Within DFT-HSE06, HoD3-type TmH$_3$ is found to have a σ$_{aa}$/τ at zero doping and T = 300 K of 0.088 ×10¹⁸ per Ω m s, a σ$_{aa}$/τ at zero doping and T = 600 K of 0.71 ×10¹⁸ per Ω m s, a σ$_{aa}$/τ at zero doping and T = 900 K of 1.8 ×10¹⁸ per Ω m s, a c-axis electrical conductivity per relaxation time σ/τ of the undoped material at room temperature of 0.089 ×10¹⁸ per Ω m s, a c-axis electrical conductivity per relaxation time σ/τ of the undoped material at 600 K of 0.71 ×10¹⁸ per Ω m s and a c-axis electrical conductivity per relaxation time σ/τ of the undoped material at 900 K of 1.8 ×10¹⁸ per Ω m s. AgCuO$_2$ [C2/m, No. 12] was studied in r2SCAN + SOC (remark: The undoped crystal's own electrons and holes change the coefficient by 10 μV/K or more up to 10²⁰ per cm³ at 300 K, up to 10²¹ at 600 K and up to 10²¹ at 900 K, and the second set's often at heavier doping and lower temperature too. Those values, of which some even have their sign reversed, hang on the overlap, and on giving electrons and holes the same relaxation time. r2SCAN can close a real gap. HSE06 gives these bands a gap of 0.83 eV), where its σ/τ (undoped, 300 K) equals 9.9 ×10¹⁸ per Ω m s, its σ/τ (undoped, 600 K) equals 23 ×10¹⁸ per Ω m s and its σ/τ (undoped, 900 K) equals 37 ×10¹⁸ per Ω m s. GeS [P4/nmm, No. 129] was studied in HSE06 + SOC, where its σ/τ (undoped, 600 K) equals 0.00024 ×10¹⁸ per Ω m s and its σ/τ (undoped, 900 K) equals 0.021 ×10¹⁸ per Ω m s. CaRh$_2$Si$_2$ [I4/mmm, No. 139] was studied in HSE06 + SOC, where its σ/τ (undoped, 300 K) equals 520 ×10¹⁸ per Ω m s, its σ/τ (undoped, 600 K) equals 520 ×10¹⁸ per Ω m s and its σ/τ (undoped, 900 K) equals 520 ×10¹⁸ per Ω m s. KAu(SO$_4$)$_2$ [C2/c, No. 15] was studied in r2SCAN + SOC (remark: The holes are so heavy that they may hop rather than move in bands, which the calculation assumes), where its intrinsic σ/τ along the most conductive axis at 900 K equals 0.00013 ×10¹⁸ per Ω m s, its σ$_2$/τ (undoped, 900 K) equals 8.1e-06 ×10¹⁸ per Ω m s and its undoped conductivity-to-relaxation-time ratio in the third most conductive principal direction at 900 K equals 3e-06 ×10¹⁸ per Ω m s. Within HSE06 + SOC, InSbSe2 [R-3m] is found to have a σ$_{aa}$/τ at zero doping and T = 300 K of 16 ×10¹⁸ per Ω m s, a σ$_{aa}$/τ at zero doping and T = 600 K of 24 ×10¹⁸ per Ω m s, a σ$_{aa}$/τ at zero doping and T = 900 K of 38 ×10¹⁸ per Ω m s, a c-axis electrical conductivity per relaxation time σ/τ of the undoped material at room temperature of 12 ×10¹⁸ per Ω m s, a c-axis electrical conductivity per relaxation time σ/τ of the undoped material at 600 K of 20 ×10¹⁸ per Ω m s and a c-axis electrical conductivity per relaxation time σ/τ of the undoped material at 900 K of 34 ×10¹⁸ per Ω m s. Within r2SCAN + SOC, Cu$_2$MgIn$_2$S$_5$ [Cm, No. 8] (remark: The undoped crystal's own electrons and holes change the coefficient by 10 μV/K or more up to 10¹⁹ per cm³ at 600 K and up to 10¹⁹ at 900 K, and the second set's often at heavier doping and lower temperature too. Those values, of which some even have their sign reversed, hang on the gap, and on giving electrons and holes the same relaxation time. r2SCAN usually makes a gap too narrow. HSE06 gives these bands a gap of 1.26 eV) is found to have a σ/τ (undoped, 300 K) of 0.00077 ×10¹⁸ per Ω m s, a σ/τ (undoped, 600 K) of 0.096 ×10¹⁸ per Ω m s and a σ/τ (undoped, 900 K) of 0.58 ×10¹⁸ per Ω m s. InSb$_2$S$_4$F [C2/m, No. 12] was studied in r2SCAN + SOC, where its intrinsic σ/τ along the most conductive axis at 900 K equals 0.0014 ×10¹⁸ per Ω m s, its σ$_2$/τ (undoped, 900 K) equals 0.0013 ×10¹⁸ per Ω m s and its undoped conductivity-to-relaxation-time ratio in the third most conductive principal direction at 900 K equals 0.00065 ×10¹⁸ per Ω m s. Within r2SCAN + SOC, ThCu$_2$Si$_2$ [I4/mmm, No. 139] (remark: The undoped crystal's own electrons and holes change the coefficient by 10 μV/K or more up to 10²¹ per cm³ at 300 K, up to 10²¹ at 600 K and up to 10²¹ at 900 K, and the second set's often at heavier doping and lower temperature too. Those values, of which some even have their sign reversed, hang on the overlap, and on giving electrons and holes the same relaxation time. r2SCAN can close a real gap) is found to have a σ$_{aa}$/τ at zero doping and T = 300 K of 310 ×10¹⁸ per Ω m s, a σ$_{aa}$/τ at zero doping and T = 600 K of 310 ×10¹⁸ per Ω m s, a σ$_{aa}$/τ at zero doping and T = 900 K of 310 ×10¹⁸ per Ω m s, a c-axis electrical conductivity per relaxation time σ/τ of the undoped material at room temperature of 170 ×10¹⁸ per Ω m s, a c-axis electrical conductivity per relaxation time σ/τ of the undoped material at 600 K of 190 ×10¹⁸ per Ω m s and a c-axis electrical conductivity per relaxation time σ/τ of the undoped material at 900 K of 200 ×10¹⁸ per Ω m s. BiInSe$_2$ [R3m, No. 160] was studied in HSE06 + SOC, where its σ$_{aa}$/τ at zero doping and T = 300 K equals 0.059 ×10¹⁸ per Ω m s, its σ$_{aa}$/τ at zero doping and T = 600 K equals 0.81 ×10¹⁸ per Ω m s, its σ$_{aa}$/τ at zero doping and T = 900 K equals 2.7 ×10¹⁸ per Ω m s, its c-axis electrical conductivity per relaxation time σ/τ of the undoped material at room temperature equals 0.030 ×10¹⁸ per Ω m s, its c-axis electrical conductivity per relaxation time σ/τ of the undoped material at 600 K equals 0.49 ×10¹⁸ per Ω m s and its c-axis electrical conductivity per relaxation time σ/τ of the undoped material at 900 K equals 2.0 ×10¹⁸ per Ω m s. α-PbO [P4/nmm] was studied in r2SCAN + SOC, where its σ/τ (undoped, 900 K) equals 0.0012 ×10¹⁸ per Ω m s. Within r2SCAN + SOC, C$_8$HCsN$_4$O$_2$ [P$\bar{1}$, No. 2] is found to have a σ/τ (undoped, 900 K) of 0.00016 ×10¹⁸ per Ω m s. SmCuSn [P6$_3$mc, No. 186] was studied in r2SCAN + SOC (remark: The undoped crystal's own electrons and holes change the coefficient by 10 μV/K or more up to 10²⁰ per cm³ at 300 K, up to 10²⁰ at 600 K and up to 10²¹ at 900 K, and the second set's often at heavier doping and lower temperature too. Those values, of which some even have their sign reversed, hang on the overlap, and on giving electrons and holes the same relaxation time. r2SCAN can close a real gap. In the DFT code and without spin-orbit coupling, HSE06 gives these bands no gap), where its σ$_{aa}$/τ at zero doping and T = 300 K equals 84 ×10¹⁸ per Ω m s, its σ$_{aa}$/τ at zero doping and T = 600 K equals 84 ×10¹⁸ per Ω m s, its σ$_{aa}$/τ at zero doping and T = 900 K equals 85 ×10¹⁸ per Ω m s, its c-axis electrical conductivity per relaxation time σ/τ of the undoped material at room temperature equals 28 ×10¹⁸ per Ω m s, its c-axis electrical conductivity per relaxation time σ/τ of the undoped material at 600 K equals 29 ×10¹⁸ per Ω m s and its c-axis electrical conductivity per relaxation time σ/τ of the undoped material at 900 K equals 32 ×10¹⁸ per Ω m s. Within HSE06 + SOC, Ag2CdGeTe4 [I-4] is found to have a σ$_{aa}$/τ at zero doping and T = 600 K of 0.0065 ×10¹⁸ per Ω m s, a σ$_{aa}$/τ at zero doping and T = 900 K of 0.095 ×10¹⁸ per Ω m s, a c-axis electrical conductivity per relaxation time σ/τ of the undoped material at 600 K of 0.0064 ×10¹⁸ per Ω m s and a c-axis electrical conductivity per relaxation time σ/τ of the undoped material at 900 K of 0.085 ×10¹⁸ per Ω m s. half-Heusler HfPdSn was studied in r2SCAN + SOC (remark: The undoped crystal's own electrons and holes change the coefficient by 10 μV/K or more up to 10¹⁹ per cm³ at 600 K and up to 10²⁰ at 900 K, and the second set's often at heavier doping and lower temperature too. Those values, of which some even have their sign reversed, hang on the gap, and on giving electrons and holes the same relaxation time. HSE06 gives these bands a gap of 0.57 eV), where its σ/τ (undoped, 300 K) equals 0.00061 ×10¹⁸ per Ω m s, its σ/τ (undoped, 600 K) equals 0.15 ×10¹⁸ per Ω m s and its σ/τ (undoped, 900 K) equals 1.2 ×10¹⁸ per Ω m s. Within r2SCAN + SOC, ZrI2 [Pmn21] (remark: The undoped crystal's own electrons and holes change the coefficient by 10 μV/K or more up to 10¹⁸ per cm³ at 300 K, up to 10²⁰ at 600 K and up to 10²⁰ at 900 K, and the second set's often at heavier doping and lower temperature too. Those values, of which some even have their sign reversed, hang on the gap, and on giving electrons and holes the same relaxation time. r2SCAN usually makes a gap too narrow. HSE06 gives these bands a gap of 0.65 eV) is found to have a σ$_{aa}$/τ at zero doping and T = 300 K of 0.027 ×10¹⁸ per Ω m s, a σ$_{aa}$/τ at zero doping and T = 600 K of 1.1 ×10¹⁸ per Ω m s, a σ$_{aa}$/τ at zero doping and T = 900 K of 4.9 ×10¹⁸ per Ω m s, an intrinsic b-axis conductivity normalised by the relaxation time τ at room temperature of 0.015 ×10¹⁸ per Ω m s, an intrinsic b-axis conductivity normalised by the relaxation time τ at 600 K of 0.59 ×10¹⁸ per Ω m s and an intrinsic b-axis conductivity normalised by the relaxation time τ at 900 K of 2.1 ×10¹⁸ per Ω m s.